Relaxed structures from a DFT study of the Pd adatom on Si-terminated MnP-type PdSi(100)

They can include metastable forms and reference structures, such as a clean host or a free molecule. Learned potentials proposed many of the starting structures, and made any amorphous part.

A slab (Pd65Si56), relaxed in r2SCAN with the first 56 atoms held:
121
Lattice="13.8002 0 0 6.9001 12.2611 0 0 0 24" pbc="T T F"
Pd 4.313 1.894 6.533
Pd 7.763 1.894 6.533
Pd 11.213 1.894 6.533
Pd 14.663 1.894 6.533
Pd 2.587 4.237 6.5
Pd 6.038 4.237 6.5
Pd 9.488 4.237 6.5
Pd 12.938 4.237 6.5
Pd 7.763 8.024 6.533
Pd 11.213 8.024 6.533
Pd 14.663 8.024 6.533
Pd 18.113 8.024 6.533
Pd 6.038 10.367 6.5
Pd 9.488 10.367 6.5
Pd 12.938 10.367 6.5
Pd 16.388 10.367 6.5
Si 4.313 5.688 7.499
Si 7.763 5.688 7.499
Si 11.213 5.688 7.499
Si 14.663 5.688 7.499
Si 7.763 11.818 7.499
Si 11.213 11.818 7.499
Si 14.663 11.818 7.499
Si 18.113 11.818 7.499
Si 2.587 2.622 8.326
Si 6.038 2.622 8.326
Si 9.488 2.622 8.326
Si 12.938 2.622 8.326
Si 6.038 8.753 8.326
Si 9.488 8.753 8.326
Si 12.938 8.753 8.326
Si 16.388 8.753 8.326
Pd 0.863 1.171 9.325
Pd 4.313 1.171 9.325
Pd 7.763 1.171 9.325
Pd 11.213 1.171 9.325
Pd 6.038 4.959 9.292
Pd 9.488 4.959 9.292
Pd 12.938 4.959 9.292
Pd 16.388 4.959 9.292
Pd 4.313 7.302 9.325
Pd 7.763 7.302 9.325
Pd 11.213 7.302 9.325
Pd 14.663 7.302 9.325
Pd 9.488 11.09 9.292
Pd 12.938 11.09 9.292
Pd 16.388 11.09 9.292
Pd 19.838 11.09 9.292
Si 4.313 3.508 10.29
Si 7.763 3.508 10.29
Si 11.213 3.508 10.29
Si 14.663 3.508 10.29
Si 7.763 9.639 10.29
Si 11.213 9.639 10.29
Si 14.663 9.639 10.29
Si 18.113 9.639 10.29
Si 2.596 0.399 11.17
Si 6.045 0.413 11.171
Si 9.494 0.421 11.178
Si 12.93 0.409 11.167
Si 6.034 6.539 11.175
Si 9.48 6.543 11.171
Si 12.954 6.533 11.181
Si 16.377 6.565 11.157
Pd 2.573 4.222 12.005
Pd 4.319 1.887 12.084
Pd 7.764 1.881 12.082
Pd 11.22 1.886 12.099
Pd 14.657 1.876 12.085
Pd 6.041 4.21 12.116
Pd 9.47 4.218 12.098
Pd 12.981 4.195 12.074
Pd 7.754 7.999 12.094
Pd 11.219 8.003 12.089
Pd 14.66 8.013 12.092
Pd 18.115 8.027 12.082
Pd 6.029 10.347 12.082
Pd 9.501 10.323 12.08
Pd 12.934 10.346 12.089
Pd 16.39 10.357 12.087
Si 4.289 5.728 13.114
Si 11.224 5.694 13.126
Si 7.78 11.797 13.121
Si 14.66 11.851 13.146
Si 7.721 5.654 13.234
Si 14.693 5.656 13.238
Si 11.22 11.817 13.173
Si 18.108 11.834 13.191
Si 2.623 2.677 13.867
Si 5.936 2.576 14.025
Si 9.538 2.625 14.006
Si 13.067 2.606 14.007
Si 9.48 8.72 13.998
Si 12.956 8.742 14
Si 6.033 8.757 13.998
Si 16.369 8.779 13.995
Pd 1.058 1.177 14.835
Pd 12.832 5.03 14.76
Pd 16.497 4.991 14.804
Pd 4.203 1.22 14.914
Pd 7.761 1.334 14.868
Pd 11.281 1.292 14.89
Pd 5.844 4.923 14.91
Pd 9.537 4.98 14.876
Pd 7.742 7.387 14.893
Pd 11.211 7.417 14.892
Pd 14.682 7.405 14.89
Pd 4.293 7.452 14.884
Pd 9.505 11.025 14.887
Pd 12.998 11.093 14.891
Pd 16.325 11.118 14.888
Pd 19.869 11.099 14.876
Si 7.717 3.629 15.694
Si 11.204 3.581 15.84
Si 7.757 9.64 15.8
Si 14.669 9.63 15.848
Si 11.262 9.667 15.787
Si 18.097 9.719 15.774
Si 4.225 3.449 15.969
Si 1.91 3.034 16.253
Pd 13.322 2.756 16.427

A slab (Pd65Si56), relaxed in r2SCAN with the first 56 atoms held:
121
Lattice="13.8002 0 0 6.9001 12.2611 0 0 0 24" pbc="T T F"
Pd 4.313 1.894 6.533
Pd 7.763 1.894 6.533
Pd 11.213 1.894 6.533
Pd 14.663 1.894 6.533
Pd 2.587 4.237 6.5
Pd 6.038 4.237 6.5
Pd 9.488 4.237 6.5
Pd 12.938 4.237 6.5
Pd 7.763 8.024 6.533
Pd 11.213 8.024 6.533
Pd 14.663 8.024 6.533
Pd 18.113 8.024 6.533
Pd 6.038 10.367 6.5
Pd 9.488 10.367 6.5
Pd 12.938 10.367 6.5
Pd 16.388 10.367 6.5
Si 4.313 5.688 7.499
Si 7.763 5.688 7.499
Si 11.213 5.688 7.499
Si 14.663 5.688 7.499
Si 7.763 11.818 7.499
Si 11.213 11.818 7.499
Si 14.663 11.818 7.499
Si 18.113 11.818 7.499
Si 2.587 2.622 8.326
Si 6.038 2.622 8.326
Si 9.488 2.622 8.326
Si 12.938 2.622 8.326
Si 6.038 8.753 8.326
Si 9.488 8.753 8.326
Si 12.938 8.753 8.326
Si 16.388 8.753 8.326
Pd 0.863 1.171 9.325
Pd 4.313 1.171 9.325
Pd 7.763 1.171 9.325
Pd 11.213 1.171 9.325
Pd 6.038 4.959 9.292
Pd 9.488 4.959 9.292
Pd 12.938 4.959 9.292
Pd 16.388 4.959 9.292
Pd 4.313 7.302 9.325
Pd 7.763 7.302 9.325
Pd 11.213 7.302 9.325
Pd 14.663 7.302 9.325
Pd 9.488 11.09 9.292
Pd 12.938 11.09 9.292
Pd 16.388 11.09 9.292
Pd 19.838 11.09 9.292
Si 4.313 3.508 10.29
Si 7.763 3.508 10.29
Si 11.213 3.508 10.29
Si 14.663 3.508 10.29
Si 7.763 9.639 10.29
Si 11.213 9.639 10.29
Si 14.663 9.639 10.29
Si 18.113 9.639 10.29
Si 2.582 0.427 11.165
Si 6.03 0.427 11.168
Si 9.495 0.427 11.168
Si 12.943 0.427 11.165
Si 6.038 6.53 11.174
Si 9.487 6.53 11.174
Si 12.948 6.544 11.169
Si 16.377 6.544 11.169
Pd 4.316 1.892 12.089
Pd 7.763 1.863 12.082
Pd 11.208 1.892 12.088
Pd 14.663 1.901 12.105
Pd 2.546 4.223 12.116
Pd 6.064 4.198 12.095
Pd 9.461 4.198 12.095
Pd 12.98 4.223 12.116
Pd 7.763 7.99 12.09
Pd 11.222 8.014 12.086
Pd 14.663 8.031 12.092
Pd 18.103 8.014 12.086
Pd 6.034 10.321 12.057
Pd 9.491 10.32 12.056
Pd 12.935 10.359 12.067
Pd 16.39 10.36 12.067
Si 4.33 5.705 13.096
Si 11.196 5.705 13.096
Si 7.763 11.782 13.057
Si 11.186 11.845 13.118
Si 18.14 11.845 13.119
Si 7.762 5.647 13.225
Si 14.663 5.727 13.173
Si 14.662 11.81 13.181
Si 5.955 2.569 14.012
Si 9.569 2.567 14.013
Si 6.051 8.727 13.972
Si 9.476 8.727 13.971
Si 12.906 8.806 13.971
Si 16.42 8.807 13.972
Si 2.368 2.721 14.142
Si 13.161 2.723 14.142
Pd 0.862 0.974 14.852
Pd 4.149 1.277 14.864
Pd 7.761 1.288 14.852
Pd 11.38 1.278 14.863
Pd 5.918 4.935 14.877
Pd 9.605 4.935 14.875
Pd 12.755 5.093 14.896
Pd 16.573 5.094 14.898
Pd 4.322 7.432 14.879
Pd 7.763 7.375 14.885
Pd 11.204 7.431 14.879
Pd 14.663 7.469 14.869
Pd 9.511 11.03 14.857
Pd 19.818 11.03 14.856
Pd 12.844 11.136 14.866
Pd 16.48 11.137 14.865
Si 7.762 3.589 15.666
Si 14.662 9.806 15.727
Si 4.249 3.461 15.848
Si 11.276 3.463 15.844
Si 7.765 9.644 15.785
Si 11.191 9.641 15.819
Si 18.135 9.644 15.816
Pd 14.666 3.415 15.971
Si 14.664 5.697 16.357

A slab (Pd65Si56), relaxed in r2SCAN with the first 56 atoms held:
121
Lattice="13.8002 0 0 6.9001 12.2611 0 0 0 24" pbc="T T F"
Pd 4.313 1.894 6.533
Pd 7.763 1.894 6.533
Pd 11.213 1.894 6.533
Pd 14.663 1.894 6.533
Pd 2.587 4.237 6.5
Pd 6.038 4.237 6.5
Pd 9.488 4.237 6.5
Pd 12.938 4.237 6.5
Pd 7.763 8.024 6.533
Pd 11.213 8.024 6.533
Pd 14.663 8.024 6.533
Pd 18.113 8.024 6.533
Pd 6.038 10.367 6.5
Pd 9.488 10.367 6.5
Pd 12.938 10.367 6.5
Pd 16.388 10.367 6.5
Si 4.313 5.688 7.499
Si 7.763 5.688 7.499
Si 11.213 5.688 7.499
Si 14.663 5.688 7.499
Si 7.763 11.818 7.499
Si 11.213 11.818 7.499
Si 14.663 11.818 7.499
Si 18.113 11.818 7.499
Si 2.587 2.622 8.326
Si 6.038 2.622 8.326
Si 9.488 2.622 8.326
Si 12.938 2.622 8.326
Si 6.038 8.753 8.326
Si 9.488 8.753 8.326
Si 12.938 8.753 8.326
Si 16.388 8.753 8.326
Pd 0.863 1.171 9.325
Pd 4.313 1.171 9.325
Pd 7.763 1.171 9.325
Pd 11.213 1.171 9.325
Pd 6.038 4.959 9.292
Pd 9.488 4.959 9.292
Pd 12.938 4.959 9.292
Pd 16.388 4.959 9.292
Pd 4.313 7.302 9.325
Pd 7.763 7.302 9.325
Pd 11.213 7.302 9.325
Pd 14.663 7.302 9.325
Pd 9.488 11.09 9.292
Pd 12.938 11.09 9.292
Pd 16.388 11.09 9.292
Pd 19.838 11.09 9.292
Si 4.313 3.508 10.29
Si 7.763 3.508 10.29
Si 11.213 3.508 10.29
Si 14.663 3.508 10.29
Si 7.763 9.639 10.29
Si 11.213 9.639 10.29
Si 14.663 9.639 10.29
Si 18.113 9.639 10.29
Si 2.588 0.428 11.171
Si 6.053 0.406 11.171
Si 9.488 0.397 11.17
Si 12.922 0.406 11.172
Si 6.043 6.548 11.169
Si 12.932 6.548 11.169
Si 16.388 6.518 11.189
Si 9.487 6.56 11.165
Pd 4.333 1.88 12.081
Pd 7.778 1.886 12.083
Pd 11.197 1.886 12.084
Pd 14.643 1.88 12.081
Pd 2.588 4.179 12.106
Pd 6.061 4.221 12.076
Pd 9.487 4.218 12.058
Pd 12.914 4.221 12.075
Pd 7.76 8.035 12.086
Pd 11.214 8.035 12.086
Pd 14.665 7.99 12.094
Pd 18.11 7.99 12.095
Pd 6.015 10.337 12.09
Pd 12.96 10.337 12.089
Pd 16.388 10.319 12.077
Pd 9.488 10.378 12.093
Si 7.806 5.731 13.136
Si 11.17 5.73 13.137
Si 4.323 5.638 13.189
Si 14.652 5.639 13.188
Si 7.715 11.819 13.174
Si 11.26 11.82 13.173
Si 14.694 11.821 13.153
Si 18.081 11.822 13.154
Si 2.587 2.506 13.971
Si 6.108 2.645 13.972
Si 9.488 2.64 13.963
Si 12.867 2.645 13.971
Si 6.016 8.726 14.003
Si 12.959 8.726 14.002
Si 16.388 8.695 13.985
Si 9.488 8.819 13.999
Pd 0.759 1.267 14.852
Pd 4.416 1.268 14.851
Pd 7.796 1.261 14.886
Pd 11.18 1.262 14.887
Pd 16.386 4.894 14.879
Pd 6.212 4.982 14.886
Pd 9.488 4.969 14.889
Pd 12.766 4.983 14.886
Pd 4.315 7.343 14.893
Pd 14.66 7.344 14.892
Pd 7.794 7.453 14.882
Pd 11.181 7.452 14.882
Pd 16.388 11.037 14.895
Pd 13.035 11.057 14.897
Pd 19.739 11.058 14.897
Pd 9.489 11.159 14.883
Si 4.539 3.628 15.842
Si 14.434 3.624 15.844
Si 14.703 9.581 15.834
Si 18.072 9.58 15.834
Si 7.744 9.72 15.772
Si 11.231 9.717 15.774
Si 7.851 3.471 15.874
Si 11.126 3.473 15.875
Pd 2.587 2.591 16.492

A slab (Pd65Si56), relaxed in r2SCAN with the first 56 atoms held:
121
Lattice="13.8002 0 0 6.9001 12.2611 0 0 0 24" pbc="T T F"
Pd 4.313 1.894 6.533
Pd 7.763 1.894 6.533
Pd 11.213 1.894 6.533
Pd 14.663 1.894 6.533
Pd 2.587 4.237 6.5
Pd 6.038 4.237 6.5
Pd 9.488 4.237 6.5
Pd 12.938 4.237 6.5
Pd 7.763 8.024 6.533
Pd 11.213 8.024 6.533
Pd 14.663 8.024 6.533
Pd 18.113 8.024 6.533
Pd 6.038 10.367 6.5
Pd 9.488 10.367 6.5
Pd 12.938 10.367 6.5
Pd 16.388 10.367 6.5
Si 4.313 5.688 7.499
Si 7.763 5.688 7.499
Si 11.213 5.688 7.499
Si 14.663 5.688 7.499
Si 7.763 11.818 7.499
Si 11.213 11.818 7.499
Si 14.663 11.818 7.499
Si 18.113 11.818 7.499
Si 2.587 2.622 8.326
Si 6.038 2.622 8.326
Si 9.488 2.622 8.326
Si 12.938 2.622 8.326
Si 6.038 8.753 8.326
Si 9.488 8.753 8.326
Si 12.938 8.753 8.326
Si 16.388 8.753 8.326
Pd 0.863 1.171 9.325
Pd 4.313 1.171 9.325
Pd 7.763 1.171 9.325
Pd 11.213 1.171 9.325
Pd 6.038 4.959 9.292
Pd 9.488 4.959 9.292
Pd 12.938 4.959 9.292
Pd 16.388 4.959 9.292
Pd 4.313 7.302 9.325
Pd 7.763 7.302 9.325
Pd 11.213 7.302 9.325
Pd 14.663 7.302 9.325
Pd 9.488 11.09 9.292
Pd 12.938 11.09 9.292
Pd 16.388 11.09 9.292
Pd 19.838 11.09 9.292
Si 4.313 3.508 10.29
Si 7.763 3.508 10.29
Si 11.213 3.508 10.29
Si 14.663 3.508 10.29
Si 7.763 9.639 10.29
Si 11.213 9.639 10.29
Si 14.663 9.639 10.29
Si 18.113 9.639 10.29
Si 2.603 0.412 11.179
Si 6.046 0.434 11.152
Si 9.485 0.403 11.171
Si 12.904 0.406 11.161
Si 9.477 6.548 11.157
Si 12.947 6.535 11.152
Si 16.398 6.507 11.186
Si 6.028 6.568 11.155
Pd 6.067 4.247 12.01
Pd 12.924 10.374 12.01
Pd 4.328 1.876 12.103
Pd 7.784 1.908 12.084
Pd 11.192 1.865 12.098
Pd 14.627 1.881 12.115
Pd 9.489 4.24 12.105
Pd 12.901 4.203 12.064
Pd 7.758 8.038 12.074
Pd 11.229 8 12.077
Pd 14.672 8.014 12.106
Pd 18.074 7.97 12.105
Pd 5.964 10.324 12.074
Pd 16.391 10.334 12.098
Pd 2.576 4.209 12.194
Pd 9.521 10.381 12.178
Si 14.612 5.694 13.045
Si 7.695 11.838 13.022
Si 14.679 11.877 13.114
Si 4.361 5.62 13.235
Si 7.796 5.743 13.178
Si 11.208 5.692 13.19
Si 18.058 11.777 13.224
Si 11.243 11.794 13.333
Si 9.543 8.517 13.844
Si 2.498 2.275 13.934
Si 12.978 2.599 13.946
Si 6.063 2.71 13.863
Si 12.971 8.83 13.874
Si 9.464 2.602 14.008
Si 16.348 8.703 14.02
Si 6.032 8.752 14.001
Pd 6.19 5.04 14.825
Pd 13.14 11.123 14.812
Pd 19.891 11.058 14.831
Pd 4.444 1.305 14.934
Pd 7.686 1.324 14.909
Pd 11.223 1.265 14.866
Pd 12.876 4.905 14.882
Pd 9.54 4.97 14.922
Pd 14.582 7.31 14.904
Pd 4.342 7.394 14.891
Pd 11.342 7.416 14.916
Pd 7.768 7.5 14.913
Pd 16.247 11.059 14.909
Pd 1.792 0.106 15.034
Pd 3.542 4.125 15.05
Pd 10.48 10.238 15.16
Pd 14.664 2.765 15.544
Si 15.278 5.098 15.527
Si 8.108 9.973 15.593
Si 18.086 9.72 15.744
Si 11.22 3.473 15.828
Si 7.852 3.568 15.895
Si 14.693 9.55 15.931
Si 5.605 2.989 16.301
Si 12.412 9.12 16.323

A slab (Pd65Si56), relaxed in r2SCAN with the first 56 atoms held:
121
Lattice="13.8002 0 0 6.9001 12.2611 0 0 0 24" pbc="T T F"
Pd 4.313 1.894 6.533
Pd 7.763 1.894 6.533
Pd 11.213 1.894 6.533
Pd 14.663 1.894 6.533
Pd 2.587 4.237 6.5
Pd 6.038 4.237 6.5
Pd 9.488 4.237 6.5
Pd 12.938 4.237 6.5
Pd 7.763 8.024 6.533
Pd 11.213 8.024 6.533
Pd 14.663 8.024 6.533
Pd 18.113 8.024 6.533
Pd 6.038 10.367 6.5
Pd 9.488 10.367 6.5
Pd 12.938 10.367 6.5
Pd 16.388 10.367 6.5
Si 4.313 5.688 7.499
Si 7.763 5.688 7.499
Si 11.213 5.688 7.499
Si 14.663 5.688 7.499
Si 7.763 11.818 7.499
Si 11.213 11.818 7.499
Si 14.663 11.818 7.499
Si 18.113 11.818 7.499
Si 2.587 2.622 8.326
Si 6.038 2.622 8.326
Si 9.488 2.622 8.326
Si 12.938 2.622 8.326
Si 6.038 8.753 8.326
Si 9.488 8.753 8.326
Si 12.938 8.753 8.326
Si 16.388 8.753 8.326
Pd 0.863 1.171 9.325
Pd 4.313 1.171 9.325
Pd 7.763 1.171 9.325
Pd 11.213 1.171 9.325
Pd 6.038 4.959 9.292
Pd 9.488 4.959 9.292
Pd 12.938 4.959 9.292
Pd 16.388 4.959 9.292
Pd 4.313 7.302 9.325
Pd 7.763 7.302 9.325
Pd 11.213 7.302 9.325
Pd 14.663 7.302 9.325
Pd 9.488 11.09 9.292
Pd 12.938 11.09 9.292
Pd 16.388 11.09 9.292
Pd 19.838 11.09 9.292
Si 4.313 3.508 10.29
Si 7.763 3.508 10.29
Si 11.213 3.508 10.29
Si 14.663 3.508 10.29
Si 7.763 9.639 10.29
Si 11.213 9.639 10.29
Si 14.663 9.639 10.29
Si 18.113 9.639 10.29
Si 2.572 0.408 11.167
Si 6.051 0.417 11.161
Si 9.51 0.44 11.156
Si 12.928 0.429 11.167
Si 6.034 6.525 11.172
Si 16.391 6.527 11.171
Si 9.474 6.562 11.161
Si 12.941 6.562 11.166
Pd 4.306 1.826 12.119
Pd 7.759 1.905 12.09
Pd 11.222 1.925 12.094
Pd 14.67 1.896 12.096
Pd 2.645 4.182 12.081
Pd 5.967 4.177 12.084
Pd 9.482 4.234 12.088
Pd 12.959 4.234 12.087
Pd 7.752 8.026 12.093
Pd 11.2 8.031 12.096
Pd 14.678 8.025 12.099
Pd 18.116 7.977 12.092
Pd 5.972 10.332 12.053
Pd 9.482 10.348 12.102
Pd 12.941 10.338 12.087
Pd 16.459 10.332 12.053
Si 14.778 11.867 13.036
Si 7.669 5.7 13.088
Si 11.218 5.66 13.085
Si 14.758 5.721 13.119
Si 7.67 11.838 13.074
Si 11.237 11.758 13.142
Si 4.305 5.656 13.211
Si 18.118 11.848 13.176
Si 2.562 2.526 14.005
Si 6.062 2.509 14.011
Si 6.012 8.74 13.967
Si 12.872 8.735 13.963
Si 16.387 8.746 13.981
Si 9.622 2.747 14.071
Si 12.85 2.732 14.064
Si 9.508 8.763 14.06
Pd 11.236 1.221 14.837
Pd 11.172 7.224 14.804
Pd 13.326 11.223 14.817
Pd 4.308 1.101 14.912
Pd 0.73 1.25 14.863
Pd 7.937 1.292 14.857
Pd 6.059 4.87 14.882
Pd 16.357 4.875 14.891
Pd 9.214 5.008 14.904
Pd 13.208 5.001 14.907
Pd 4.302 7.383 14.887
Pd 7.728 7.388 14.872
Pd 14.638 7.438 14.896
Pd 9.217 11.085 14.865
Pd 16.374 11.087 14.856
Pd 19.849 11.069 14.869
Si 4.31 3.416 15.751
Si 7.646 9.565 15.843
Si 18.105 9.642 15.788
Si 7.733 3.428 15.854
Si 14.695 3.407 15.861
Si 14.83 9.618 15.932
Si 11.25 11.089 15.973
Si 11.209 5.186 16.066
Pd 12.533 9.134 16.323

A slab (Pd65Si56), relaxed in r2SCAN with the first 56 atoms held:
121
Lattice="13.8002 0 0 6.9001 12.2611 0 0 0 24" pbc="T T F"
Pd 4.313 1.894 6.533
Pd 7.763 1.894 6.533
Pd 11.213 1.894 6.533
Pd 14.663 1.894 6.533
Pd 2.587 4.237 6.5
Pd 6.038 4.237 6.5
Pd 9.488 4.237 6.5
Pd 12.938 4.237 6.5
Pd 7.763 8.024 6.533
Pd 11.213 8.024 6.533
Pd 14.663 8.024 6.533
Pd 18.113 8.024 6.533
Pd 6.038 10.367 6.5
Pd 9.488 10.367 6.5
Pd 12.938 10.367 6.5
Pd 16.388 10.367 6.5
Si 4.313 5.688 7.499
Si 7.763 5.688 7.499
Si 11.213 5.688 7.499
Si 14.663 5.688 7.499
Si 7.763 11.818 7.499
Si 11.213 11.818 7.499
Si 14.663 11.818 7.499
Si 18.113 11.818 7.499
Si 2.587 2.622 8.326
Si 6.038 2.622 8.326
Si 9.488 2.622 8.326
Si 12.938 2.622 8.326
Si 6.038 8.753 8.326
Si 9.488 8.753 8.326
Si 12.938 8.753 8.326
Si 16.388 8.753 8.326
Pd 0.863 1.171 9.325
Pd 4.313 1.171 9.325
Pd 7.763 1.171 9.325
Pd 11.213 1.171 9.325
Pd 6.038 4.959 9.292
Pd 9.488 4.959 9.292
Pd 12.938 4.959 9.292
Pd 16.388 4.959 9.292
Pd 4.313 7.302 9.325
Pd 7.763 7.302 9.325
Pd 11.213 7.302 9.325
Pd 14.663 7.302 9.325
Pd 9.488 11.09 9.292
Pd 12.938 11.09 9.292
Pd 16.388 11.09 9.292
Pd 19.838 11.09 9.292
Si 4.313 3.508 10.29
Si 7.763 3.508 10.29
Si 11.213 3.508 10.29
Si 14.663 3.508 10.29
Si 7.763 9.639 10.29
Si 11.213 9.639 10.29
Si 14.663 9.639 10.29
Si 18.113 9.639 10.29
Si 2.588 0.428 11.171
Si 6.053 0.406 11.171
Si 9.488 0.398 11.171
Si 12.923 0.406 11.171
Si 6.042 6.548 11.169
Si 12.933 6.548 11.17
Si 16.388 6.518 11.188
Si 9.488 6.559 11.165
Pd 4.333 1.88 12.081
Pd 7.778 1.886 12.083
Pd 11.198 1.886 12.084
Pd 14.642 1.88 12.081
Pd 2.588 4.18 12.105
Pd 6.061 4.222 12.075
Pd 9.488 4.218 12.057
Pd 12.914 4.221 12.077
Pd 7.76 8.035 12.086
Pd 11.214 8.034 12.087
Pd 14.666 7.99 12.095
Pd 18.11 7.991 12.095
Pd 6.016 10.337 12.09
Pd 12.96 10.336 12.089
Pd 16.387 10.32 12.077
Pd 9.487 10.378 12.092
Si 7.805 5.732 13.135
Si 11.168 5.729 13.138
Si 4.324 5.639 13.189
Si 14.652 5.639 13.189
Si 7.716 11.819 13.174
Si 11.26 11.82 13.172
Si 14.694 11.821 13.155
Si 18.081 11.823 13.152
Si 2.589 2.509 13.972
Si 6.109 2.645 13.971
Si 9.485 2.641 13.962
Si 12.868 2.643 13.973
Si 6.016 8.727 14.003
Si 12.959 8.726 14.002
Si 16.388 8.694 13.985
Si 9.488 8.82 13.999
Pd 0.763 1.268 14.851
Pd 4.417 1.268 14.851
Pd 7.796 1.26 14.887
Pd 11.176 1.263 14.886
Pd 16.389 4.895 14.877
Pd 6.214 4.983 14.885
Pd 9.479 4.97 14.889
Pd 12.768 4.983 14.885
Pd 4.316 7.343 14.893
Pd 14.66 7.345 14.893
Pd 7.794 7.455 14.882
Pd 11.181 7.451 14.882
Pd 16.39 11.037 14.895
Pd 13.033 11.057 14.898
Pd 19.736 11.058 14.896
Pd 9.492 11.16 14.883
Si 4.545 3.627 15.844
Si 14.438 3.626 15.84
Si 14.703 9.583 15.833
Si 18.072 9.579 15.835
Si 7.744 9.724 15.77
Si 11.231 9.716 15.774
Si 7.848 3.469 15.879
Si 11.122 3.476 15.87
Pd 2.591 2.593 16.492

A slab (Pd65Si56), relaxed in r2SCAN with the first 56 atoms held:
121
Lattice="13.8002 0 0 6.9001 12.2611 0 0 0 24" pbc="T T F"
Pd 4.313 1.894 6.533
Pd 7.763 1.894 6.533
Pd 11.213 1.894 6.533
Pd 14.663 1.894 6.533
Pd 2.587 4.237 6.5
Pd 6.038 4.237 6.5
Pd 9.488 4.237 6.5
Pd 12.938 4.237 6.5
Pd 7.763 8.024 6.533
Pd 11.213 8.024 6.533
Pd 14.663 8.024 6.533
Pd 18.113 8.024 6.533
Pd 6.038 10.367 6.5
Pd 9.488 10.367 6.5
Pd 12.938 10.367 6.5
Pd 16.388 10.367 6.5
Si 4.313 5.688 7.499
Si 7.763 5.688 7.499
Si 11.213 5.688 7.499
Si 14.663 5.688 7.499
Si 7.763 11.818 7.499
Si 11.213 11.818 7.499
Si 14.663 11.818 7.499
Si 18.113 11.818 7.499
Si 2.587 2.622 8.326
Si 6.038 2.622 8.326
Si 9.488 2.622 8.326
Si 12.938 2.622 8.326
Si 6.038 8.753 8.326
Si 9.488 8.753 8.326
Si 12.938 8.753 8.326
Si 16.388 8.753 8.326
Pd 0.863 1.171 9.325
Pd 4.313 1.171 9.325
Pd 7.763 1.171 9.325
Pd 11.213 1.171 9.325
Pd 6.038 4.959 9.292
Pd 9.488 4.959 9.292
Pd 12.938 4.959 9.292
Pd 16.388 4.959 9.292
Pd 4.313 7.302 9.325
Pd 7.763 7.302 9.325
Pd 11.213 7.302 9.325
Pd 14.663 7.302 9.325
Pd 9.488 11.09 9.292
Pd 12.938 11.09 9.292
Pd 16.388 11.09 9.292
Pd 19.838 11.09 9.292
Si 4.313 3.508 10.29
Si 7.763 3.508 10.29
Si 11.213 3.508 10.29
Si 14.663 3.508 10.29
Si 7.763 9.639 10.29
Si 11.213 9.639 10.29
Si 14.663 9.639 10.29
Si 18.113 9.639 10.29
Si 2.585 0.428 11.172
Si 6.027 0.408 11.171
Si 9.492 0.401 11.175
Si 12.927 0.421 11.166
Si 9.486 6.539 11.17
Si 12.934 6.543 11.166
Si 16.39 6.548 11.163
Si 6.056 6.551 11.16
Pd 4.317 1.889 12.102
Pd 7.762 1.862 12.083
Pd 11.206 1.882 12.094
Pd 14.643 1.907 12.077
Pd 2.58 4.21 12.091
Pd 6.103 4.2 12.071
Pd 9.434 4.194 12.07
Pd 12.94 4.221 12.099
Pd 7.774 8.018 12.092
Pd 11.219 8.02 12.088
Pd 14.657 7.988 12.12
Pd 18.113 8.024 12.081
Pd 6.028 10.349 12.075
Pd 12.927 10.335 12.084
Pd 16.381 10.325 12.087
Pd 9.52 10.357 12.075
Si 4.41 5.743 13.047
Si 11.141 5.721 13.077
Si 7.773 11.834 13.107
Si 14.651 11.831 13.124
Si 14.684 5.64 13.162
Si 7.781 5.676 13.219
Si 11.244 11.827 13.211
Si 18.086 11.782 13.184
Si 2.499 2.627 13.981
Si 6 2.606 13.995
Si 9.512 2.587 13.982
Si 12.964 2.65 14.049
Si 12.957 8.712 14.002
Si 16.351 8.697 14.01
Si 6.099 8.775 13.985
Si 9.485 8.783 13.986
Pd 0.811 1.187 14.819
Pd 2.961 5.107 14.822
Pd 11.237 1.202 14.879
Pd 4.23 1.284 14.905
Pd 7.754 1.291 14.875
Pd 9.581 4.937 14.876
Pd 5.977 4.977 14.861
Pd 12.661 4.966 14.871
Pd 14.651 7.241 14.941
Pd 7.797 7.398 14.889
Pd 11.174 7.434 14.88
Pd 4.38 7.487 14.873
Pd 13.038 11.049 14.893
Pd 16.249 11.04 14.885
Pd 9.475 11.098 14.878
Pd 19.896 11.082 14.872
Si 7.767 3.573 15.731
Si 18.1 9.754 15.719
Si 7.794 9.639 15.823
Si 11.233 9.698 15.761
Si 11.161 3.389 15.871
Si 4.462 3.479 15.947
Si 14.642 9.509 15.863
Si 14.685 4.978 16
Pd 2.184 3.041 16.368
